## single potassium atom on free-standing graphene with a triple vacancy, at its final position after adsorption
r2SCAN+rVV10 results
remark: this method missed its lab check
distance from the sheet's mid-plane: 2.14 Å

## low-density amorphous structure of InGaZnO4 at 5.24 grams per cubic centimetre, O atom (bonded to 1 Ga and 2 Zn; 3.12 Å from the defect) at an O vacancy holding one H (charge -1; as H on metal; the missing O was bonded to 1 In and 2 Zn; nearest metals Zn at 1.9 Å, In at 2.4 Å, Zn at 2.8 Å, Ga at 3.2 Å and Ga at 3.4 Å)
LAK on r2SCAN geometries results
remark: such values missed their lab check; a learned potential made the glass; metals trap two of the electrons, and in HSE06 such forms are almost never as stable as charge +1
electric quadrupole coupling constant C_Q of the O-17 nucleus: 4.97 MHz

## Al vacancy on the Al termination of C2/m-phase Al8Mo3(201), ideal cut, cell with β = 101°
RPBE results
remark: not checked against measurements; its lowest form is 2 × Al vacancy plus Al adatom; another, rearranged cut of this plane is lower; this ideal face wouldn't be stable in equilibrium
effective formation energy with chemical potentials set by the stoichiometric bulk crystal at 300 °C: -0.32 eV

## Si(100)-(2×1):Cl with one Cl per dimer atom, reaction Cl* + SiH4 → H* + SiH3Cl, in-plane cell area 1.18 nm²
optB88-vdW//r2SCAN+rVV10 results
remark: r2SCAN+rVV10 missed its lab check on barriers
barrier height measured from the adsorbed state: 1.54 eV
ETS relative to the separated reactants: 1.35 eV